Calculated properties

HSE06 gives hexagonal LiLa3SiS7 in P63 a calculated band gap of 2.77 eV.
r²SCAN+rVV10 gives CaPbFe2O6 in C2/m a volume of 13.7 Å³ per atom.
r2SCAN gives trigonal CsCu3S2 in P-3m1 a volume of 27.3 Å³ per atom.
PBE predicts that hexagonal YPd3B2 in P6/mmm has a density of 8.48 g/cm³, an energy above competing phases of 236 meV/atom and a cohesive energy of 5.02 eV/atom.